Computed values

cesium manganese vanadium chloride CsMnVCl6 in #149
functional: v2-sregTM
calculated band gap: 0.00 eV

Cd2ZnSSe2 in #36, uniaxially strained by +2.4% along [100]
functional: TASK
calculated band gap: 2.44 eV

ordered Ti2Te2.5S0.5 in #12
functional: BEEF-vdW
calculated band gap: 0.00 eV

ZrTa3Pt2Ge4 in Cm, -1% uniaxial strain along [001]
functional: HSE
calculated band gap: 0.00 eV